1. GdNi (Cmcm): DFT-r2SCAN calculated band gap 0.0 eV
2. Sc2MgCo2 (Immm): DFT-r2SCAN number of electrons in occupied 3d states per Sc atom 2.0, barycentre of the filled part of the Sc 3d band referenced to the Fermi energy -1.70 eV, number of electrons in occupied 3d states per Co atom 8.0, barycentre of the filled part of the Co 3d band referenced to the Fermi energy -1.78 eV